First-principles data

Formula, Case, Method, Remark, Result
amorphous In-Ga-Zn oxide (In:Ga:Zn = 1:3:2), "Ga atom (bonded to 5 O; 3.70 Å from the defect) at an O vacancy holding two H (charge 0; as two H on metals; the missing O was bonded to 1 Ga and 3 Zn; nearest metals Ga at 1.8 Å, Zn at 2.0 Å, Zn at 2.2 Å, Zn at 2.2 Å and Ga at 3.0 Å)", r²SCAN, not checked against measurements; a learned potential made the glass; with the core hole its sign may differ, "ΔEB(Ga 1s, initial state) with respect to the pristine-film Ga average 0.18 eV; Ga 1s binding energy shift in the initial-state approximation, relative to the same atom without the defect 0.26 eV"
pristine Cu(111), "reaction Ru(chd)(CO)3 → Ru(CO)3* + chd* (Ru(chd)(CO)3 = tricarbonyl(1,3-cyclohexadiene)ruthenium), 0.88 nm² cell, gas at 10 Pa", transition-state theory on optB88-vdW//r²SCAN+rVV10, "r2SCAN+rVV10 missed its lab check on sticking probabilities; a lower path may exist; a lower, reacted state exists; crowded by its periodic images; the product can fall back, so it assumes a further step that takes 1 s", "base-10 logarithm of the per-site net rate in s⁻¹ at 150 °C, assuming no competing reactions 2.0; base-10 logarithm of the per-site net rate in s⁻¹ at 250 °C, assuming no competing reactions -0.8; base-10 logarithm of the per-site net rate in s⁻¹ at 350 °C, assuming no competing reactions -2.7; base-10 logarithm of the per-site net rate in s⁻¹ at 450 °C, assuming no competing reactions -4.0"
Ru(0001)-(2×2) with 0.25 ML of O in hcp sites, "surface Ru atom (bonded to 9 Ru, and to N of the adsorbate; 1.2 Å below the adsorbate-free surface's top heavy atom) beside intact adsorbed N2H4, coverage 0.99 per nm²", r²SCAN+rVV10, -, Ru-Ru bond length (min) 2.59 Å; longest Ru–Ru bond length 2.72 Å; distance from surface Ru to the bonded N atom of the adsorbate 2.18 Å
amorphous SiO2 with 4.1 OH/nm², "bis(cyclopentadienyl)dihydridomolybdenum adsorbed on a full inhibitor layer of bis(dimethylamino)dimethylsilane (bound by SiMe2(NMe2)2 + H* → SiC4H12N* + C2H7N; 2.1 per nm²), less one molecule per cell,, 1.45 nm² cell, gas at 10 Pa", transition-state theory on HSE06-D3(BJ)//r²SCAN+rVV10, not checked against measurements; one patch of a glass that a learned potential made; the reference layer relaxed to a lower form; the slab has a lower form; with estimated vibrations, "base-10 logarithm of the equilibrium fractional coverage of the intact adsorbate at 250 °C, without reactions -5.5"
bulk SiGe (F-43m) in which 3.7% of the silicon sites are occupied by bismuth (impurity density 8.7×10²⁰ cm⁻³), "ordered alloy, periodic array of neutral dopants, at the undoped r2SCAN lattice, no spin-orbit coupling", HSE06 on r²SCAN geometries, not checked against measurements, Fermi level position above the conduction band edge of the undoped host in the rigid-band approximation (RBA) at the same electron count 0.269 eV; DOS(EF) of the pristine host under equivalent rigid-band electron doping 5.2e+21 per eV per cm³
a-InGaZnO4 (cooling rate 3 K/ps), "Ga atom (bonded to 4 O; 2.64 Å from the defect) at interstitial H (charge -1; as H on metal; nearest metals Ga at 1.6 Å, Zn at 1.8 Å, Zn at 2.5 Å, Ga at 2.6 Å and Zn at 2.7 Å)", r²SCAN, "not checked against measurements; a learned potential made the glass; usually not the lowest form at this charge; without the cell's charged background, about 0.2 eV higher per unit of positive charge; with the core hole its sign may differ", "ΔEB(Ga 1s, initial state) with respect to the pristine-film Ga average -0.19 eV; Ga 1s binding energy shift in the initial-state approximation, relative to the same atom without the defect -0.07 eV"
amorphous phase of In-Ga-Zn-O with 5:1:6 cation stoichiometry, "O atom (bonded to 2 In, 1 Ga and 1 Zn; 3.13 Å from the defect) at interstitial H (charge -1; as a hydroxyl; nearest metals Zn at 2.4 Å, Zn at 2.5 Å, In at 2.6 Å, In at 2.6 Å and In at 3.1 Å)", HSE06 on r²SCAN geometries, "such values missed their lab check; a learned potential made the glass; it may ionize in a larger cell; metals trap two of the electrons, and in HSE06 such forms are almost never as stable as charge +1; includes a lasting rearrangement of the glass", ¹⁷O QCC (C_Q) 2.34 MHz
[Zr(OH)3(H2O)3]⁺ dissolved in water, "octahedral, singlet", ωB97M-V/SMD//B3LYP-D4 with 12 explicit outer waters, -, avg. total IAO charge on outer H₂O 0.36 e